Task: estimate the r2SCAN+rVV10 result for RbAg$_{2}$AsCl$_{8}$ (space group P$\bar{1}$, triclinic).
Answer: Rb 4p orbital occupancy per atom 6.0, occupied Rb 4p band centre relative to E$_{F}$ -9.56 eV, Ag 4d orbital occupancy per atom 9.6, occupied Ag 4d band centre relative to E$_{F}$ -3.16 eV, As 4s orbital occupancy per atom 1.8 and occupied As 4s band centre relative to E$_{F}$ -10.75 eV

Task: estimate the r2SCAN+rVV10 result for the barium thorium zirconium sulfide Ba$_{2}$ThZrS$_{6}$ (space group P2$_{1}$/c, monoclinic).
Answer: mean Bader effective charge Q$_{B}$ of Ba 1.53 e, mean Bader effective charge Q$_{B}$ of Th 2.35 e, mean Bader effective charge Q$_{B}$ of Zr 2.24 e and mean Bader effective charge Q$_{B}$ of S -1.27 e

Q: What does DFT-r2SCAN give for Ti$_{2}$NbAl$_{5}$ intermetallic (space group I4/mmm, tetragonal)?
A: The EFG V$_{zz}$ (Ti) is 2.84 ×10²¹ V/m², the EFG asymmetry parameter η at the Ti site is 0.00, the modulus of the titanium nuclear quadrupole coupling e²Qq/h is 17.0 MHz, the highest zero-field quadrupole resonance frequency of the Ti nuclei is 3.64 MHz, the EFG V$_{zz}$ (Nb) is -3.01 ×10²¹ V/m² and the EFG asymmetry parameter η at the Nb site is 0.00.

Q: What does DFT-r2SCAN give for the niobium vanadium phosphide NbVP (space group Pnma, orthorhombic)?
A: The lightness in the CIE L*a*b* color space is 79, the colour parameter a* is 2, the CIELAB b* (+ yellow, − blue) is 3 and the C* value in CIELAB color space is 3.

Q: What does DFT-r2SCAN give for Ta2Nb2Mn (space group I4/mmm)?
A: The K$_{0}$ is 203 GPa.

Task: estimate the DFT-r2SCAN result for the scandium palladium antimonide Sc$_{2}$Pd$_{9}$Sb (space group P4/mmm, tetragonal).
Answer: absorption cross section per unit volume of a small sphere in water from 400 to 700 nm 11 μm²/μm³ and absorption cross section per unit volume of a small sphere in water from 700 to 1350 nm 4.4 μm²/μm³

Q: What does DFT-r2SCAN give for the strontium magnesium chromium nitride SrMg$_{2}$CrN$_{4}$ (space group Pmn2$_{1}$, orthorhombic)?
A: The E above hull is 43 meV/atom, the cohesive energy of the solid is 4.39 eV per atom and the D$_{calc}$ is 3.72 g/cm3.

Task: estimate the DFT-r2SCAN result for B2 AuZn.
Answer: Au 5d orbital occupancy per atom 9.8, occupied Au 5d band centre relative to E$_{F}$ -5.15 eV, Zn 3d orbital occupancy per atom 10 and occupied Zn 3d band centre relative to E$_{F}$ -7.93 eV

Q: What does r2SCAN+rVV10 give for Ta$_{6}$TeSe$_{2}$ (space group C2/m, monoclinic)?
A: The minimum Ta–Se interatomic distance is 2.66 Å, the first-neighbor distance r(Ta–Ta) is 2.82 Å and the minimum Ta–Te interatomic distance is 2.85 Å.

Q: What does r2SCAN+rVV10 give for the rubidium copper chloride RbCuCl$_{3}$ (space group C2/c, monoclinic)?
A: The electron band mass is 15.00 m₀.

Q: What does DFT-r2SCAN give for the scandium gallium silicide Sc$_{2}$GaSi$_{2}$ (space group P4/mbm, tetragonal)?
A: The absorptive part of the interband relative permittivity at 3 eV is 21 and the absorptive part of the interband relative permittivity at 5 eV is 10.

Task: estimate the r2SCAN+rVV10 result for Y$_{5}$Si$_{2}$Bi$_{2}$ (space group Cmce, orthorhombic).
Answer: intraband plasma frequency 1.86 eV, rms electron group velocity at E$_{F}$ 2.50 ×10⁵ m/s, bulk resistivity × electron mean free path 38.7 ×10⁻¹⁶ Ω m², lowest free-carrier plasma energy 1.20 eV, largest principal plasma frequency 2.17 eV and resistivity × MFP along the best axis 31.4 ×10⁻¹⁶ Ω m²

Q: What does DFT-r2SCAN give for the barium magnesium aluminum germanide Ba$_{2}$Mg$_{4}$AlGe$_{3}$ (space group P$\bar{4}$m2, tetragonal)?
A: The modulus of the aluminum nuclear quadrupole coupling e²Qq/h is 16.5 MHz and the highest zero-field quadrupole resonance frequency of the Al nuclei is 4.94 MHz.

Task: estimate the DFT-r2SCAN result for Sr$_{3}$AgSn$_{2}$ intermetallic (space group Pnma, orthorhombic).
Answer: theoretical band-gap energy 0.00 eV

Q: What does DFT-HSE06 give for the barium molybdenum oxide BaMoO$_{3}$ (space group C222$_{1}$, orthorhombic)?
A: The theoretical direct gap E$_{g}$^dir is 1.37 eV.

Q: What does DFT-r2SCAN give for TaNb$_{5}$Mo$_{6}$ intermetallic (space group Immm, orthorhombic)?
A: The mean atomic volume is 16.7 Å³ per atom.